Calculated properties

crystal  space group  system  method  remark  result
Al2InAs2Sb  P3m1, No. 156  -  r2SCAN  -  harmonic mean of the directional hole effective masses 0.184 m_0
HfZrRh2As2  R3m  -  PET-MAD-S 1.6+D3(BJ) (machine-learned potential)  -  formation energy from the elements -1.1 eV/atom
Ga4InAgS4Se4  P-42m, No. 111  -  SevenNet-0 (machine-learned potential)  -  formation energy from the elements -0.6 eV/atom
PdRbCsF4  Pmmm, No. 47  -  HSE06  -  lowest optical phonon frequency at Γ (imaginary shown as negative) 51.77 cm-1
Sn2BaTl2Te4  C2/m, No. 12  uniaxial strain ε = +3% along [010]  r2SCAN+rVV10  -  strain energy 3.889 meV atom⁻¹; σ_uniaxial (tensile > 0) 1.135 GPa
YLa3B4S12  Pm, No. 6  -  optB88-vdW  doubtful: it includes the strain energy of another functional's geometry  formation energy from the elements -1.3 eV/atom
Hf2S3Se  Pm, No. 6  biaxial ε∥ = -2.25%, (100) plane  CAM-B3LYP  -  calculated lowest direct band-gap energy E_dir 4.004 eV
NiTa2O6  C2/m  -  r2SCAN  doubtful  harmonic mean of the directional hole effective masses 1.275 m_0
TiVSi  P4/nmm  -  MACE-MPA-0 (machine-learned potential)  -  lowest optical phonon frequency at Γ (imaginary shown as negative) 152.9 cm-1
BiKSSe  R3m, No. 160  -  SCAN+rVV10  -  electron effective mass m* 0.21 m_0
MgPt5  Cmmm  +1.5% uniaxial strain along [100], other dimensions held  r2SCAN  -  density of states within about 0.2 eV of the Fermi energy 0.749 states/eV per atom
Zn2Mg3O5  Immm, No. 71  -  mBJ  -  calculated VBM–CBM gap 4.5 eV